DFT results

Compound  Symmetry  Case  Method  Formation energy [eV/atom]
CrNbRuSe6  Cm, #8  -  r2SCAN+rVV10  -0.68
Zn2Au2O3  P-1, #2  -  r2SCAN  -0.84
LiFe3Ni3SiP3  Amm2, #38  -  r2SCAN  -0.47
LaNiB  Pbca  -  r2SCAN  -0.42
Cd4SnAs4  P-43m  -  r2SCAN+rVV10  -0.01
Mg3CrSe4  Pm-3m, #221  -  r2SCAN  -1.26
CdGaBiSe  P-6m2, #187  -  r2SCAN+D4  -0.10
MoCu3  P-1, #2  -  r2SCAN  0.04
BaY2SnSe6  P2_1/m, #11  -  r2SCAN  -1.67
Mg3Fe2H14  P-4  -  r2SCAN  -0.16
Al2NbO5  P2_1/c, #14  -  r2SCAN  -3.07
NaLa2Os3O11  Pn-3, #201  -  r2SCAN  -1.98
Si4C4HCl  P3m1, #156  -  r2SCAN  -0.39
NaThFe4Si4  P4/mmm  -  r2SCAN  -0.27
Sc5Sb3Te12  P2/m  no spin  r2SCAN+rVV10  -0.89
Mn2HfV2O6  Pnma, #62  -  r2SCAN+U  -2.50